Computed values

Task: estimate the PET-MAD-S 1.6 (machine-learned potential) result for strontium cadmium silicide (Sr3Cd4Si2) [C2/m].
Answer: volume per atom 27.5 Å³ per atom

Q: What does r²SCAN give for Fe6Co [R-3m] (at 1.5 GPa)?
A: The volume per atom is 11.5 Å³ per atom.

Task: estimate the GGA-PBEsol result for Ti2CN [C2/m] (-1.5% uniaxial strain along [100]).
Answer: volume per atom 9.5 Å³ per atom

Task: estimate the r²SCAN result for BaAg2GeSe2Te2 [Fmm2].
Answer: volume per atom 29.8 Å³ per atom

Task: estimate the GGA-PBEsol result for Hg3TeSe2 [Cmc21] (-2% strain applied along the [001] axis).
Answer: volume per atom 30.6 Å³ per atom

Task: estimate the SevenNet-0 (machine-learned potential) result for calcium vanadium oxide (CaV3O8) [C2/m].
Answer: volume per atom 14.0 Å³ per atom

Q: What does CHGNet 0.3.0+D3(BJ) (machine-learned potential) give for In7GaSe4S4 [P3m1] (at 0.5 GPa)?
A: The volume per atom is 26.2 Å³ per atom.

Q: What does GGA-PBEsol give for intermetallic Ir7Ga [Fm-3m]?
A: The volume per atom is 14.1 Å³ per atom.

Q: What does SevenNet-0 (machine-learned potential) give for Pd4NiCoSn2 [Pmmm]?
A: The volume per atom is 15.4 Å³ per atom.

Task: estimate the r²SCAN result for In4AlN4As [R3m] (+2.4% strain applied along the [0001] axis).
Answer: volume per atom 16.8 Å³ per atom

Q: What does DFT-LDA give for scandium chromium iron carbide (ScCrFe2C) [P4/mmm]?
A: The volume per atom is 10.9 Å³ per atom.

Task: estimate the PET-MAD-S 1.6 (machine-learned potential) result for HfTi2PdNi3P4 [Pm] (-1% biaxial strain in the (001) plane).
Answer: volume per atom 14.0 Å³ per atom